Computed values

a collision-limit estimate on ωB97M(2)//PBE0-D3(BJ) gives the gas-phase reaction LaCp2(nPr) → LaCp2 + nPr (remark: not checked against measurements) a maximum possible log10 k∞ at 200 °C, k∞ in s⁻¹ of -8.6, a maximum possible log10 k∞ at 300 °C, k∞ in s⁻¹ of -3.6 and a maximum possible log10 k∞ at 400 °C, k∞ in s⁻¹ of 0.0.
a collision-limit estimate on ωB97M(2)//PBE0-D3(BJ) gives the gas-phase reaction Ni(CO)3(PH3) → Ni(CO)2(PH3) + CO (remark: not checked against measurements) a maximum possible log10 k∞ at 200 °C, k∞ in s⁻¹ of 0.4.
a collision-limit estimate on PBE0-D3(BJ) gives the gas-phase reaction Ru(CO)4(NCMe) → Ru(CO)4 + MeCN (NCMe: acetonitrile) (remark: not checked against measurements) a maximum possible log10 k∞ at 200 °C, k∞ in s⁻¹ of 8.7 and a maximum possible log10 k∞ at 300 °C, k∞ in s⁻¹ of 10.4.
a collision-limit estimate on CCSD(T)//PBE0-D3(BJ) gives the gas-phase reaction Hf(NEtMe)(OMe)3 → Hf(OMe)3 + NEtMe (remark: not checked against measurements) a maximum possible log10 k∞ at 200 °C, k∞ in s⁻¹ of -21.7, a maximum possible log10 k∞ at 300 °C, k∞ in s⁻¹ of -14.3 and a maximum possible log10 k∞ at 400 °C, k∞ in s⁻¹ of -9.2.
a collision-limit estimate on ωB97M(2)//PBE0-D3(BJ) predicts that the gas-phase reaction AlMeCl2(NH2Me) → AlMeCl2 + MeNH2 (remark: not checked against measurements) has a maximum possible log10 k∞ at 200 °C, k∞ in s⁻¹ of 2.2, a maximum possible log10 k∞ at 300 °C, k∞ in s⁻¹ of 5.0 and a maximum possible log10 k∞ at 400 °C, k∞ in s⁻¹ of 7.0.
a collision-limit estimate on ωB97M(2)//PBE0-D3(BJ) gives the gas-phase reaction InMe2(CF3) → InMe(CF3) + Me (remark: not checked against measurements) a maximum possible log10 k∞ at 200 °C, k∞ in s⁻¹ of -12.1, a maximum possible log10 k∞ at 300 °C, k∞ in s⁻¹ of -6.8 and a maximum possible log10 k∞ at 400 °C, k∞ in s⁻¹ of -3.1.
a collision-limit estimate on r²SCAN-D4//PBE0-D3(BJ) predicts that the gas-phase reaction TaCl5(NCMe) → TaCl5 + MeCN (NCMe: acetonitrile) (remark: not checked against measurements) has a maximum possible log10 k∞ at 200 °C, k∞ in s⁻¹ of 8.9, a maximum possible log10 k∞ at 300 °C, k∞ in s⁻¹ of 10.4 and a maximum possible log10 k∞ at 400 °C, k∞ in s⁻¹ of 11.4.
a collision-limit estimate on PBE0-D3(BJ) predicts that the gas-phase reaction MgCpMe → MgCp + Me (remark: not checked against measurements) has a maximum possible log10 k∞ at 200 °C, k∞ in s⁻¹ of -11.3, a maximum possible log10 k∞ at 300 °C, k∞ in s⁻¹ of -6.3 and a maximum possible log10 k∞ at 400 °C, k∞ in s⁻¹ of -2.8.
a collision-limit estimate on PBE0-D3(BJ) gives the gas-phase reaction TaF5(NCMe) → TaF5 + MeCN (NCMe: acetonitrile) (remark: not checked against measurements) a maximum possible log10 k∞ at 200 °C, k∞ in s⁻¹ of 7.6, a maximum possible log10 k∞ at 300 °C, k∞ in s⁻¹ of 9.3 and a maximum possible log10 k∞ at 400 °C, k∞ in s⁻¹ of 10.4.
a collision-limit estimate on CCSD(T)//PBE0-D3(BJ) predicts that the gas-phase reaction ReMe(CO)5 → Re(CO)5 + Me (remark: not checked against measurements) has a maximum possible log10 k∞ at 200 °C, k∞ in s⁻¹ of -8.8, a maximum possible log10 k∞ at 300 °C, k∞ in s⁻¹ of -4.1 and a maximum possible log10 k∞ at 400 °C, k∞ in s⁻¹ of -0.8.
a collision-limit estimate on PBE0-D3(BJ) predicts that the gas-phase reaction Ir(C5Me5)(cod) → Ir(C5Me5) + cod (cod: 1,5-cyclooctadiene) (remark: not checked against measurements) has a maximum possible log10 k∞ at 200 °C, k∞ in s⁻¹ of -33.5, a maximum possible log10 k∞ at 300 °C, k∞ in s⁻¹ of -23.9 and a maximum possible log10 k∞ at 400 °C, k∞ in s⁻¹ of -17.2.
a collision-limit estimate on r²SCAN-D4//PBE0-D3(BJ) predicts that the gas-phase reaction Ti(OMe)3(SMe) → Ti(OMe)3 + SMe (remark: not checked against measurements) has a maximum possible log10 k∞ at 200 °C, k∞ in s⁻¹ of -13.7, a maximum possible log10 k∞ at 300 °C, k∞ in s⁻¹ of -7.9 and a maximum possible log10 k∞ at 400 °C, k∞ in s⁻¹ of -3.9.